formula & symmetry & theory & result \\
\hline
tristrontium aluminate & I4/mmm, tetragonal & PET-OMAD-S+D3(BJ) (machine-learned potential) & second-order elastic constant C44 70.54 GPa; isotropic Poisson ratio (VRH) 0.255; isotropic aggregate V_P 6.945 km/s; transverse elastic wave velocity in the polycrystal 3.986 km/s; θ_D from elastic constants 568.8 K \\
HfCu5Al4 & P4/mmm, tetragonal & r²SCAN & average DOS within approximately ±0.2 eV of the Fermi level 0.354 states/eV per atom \\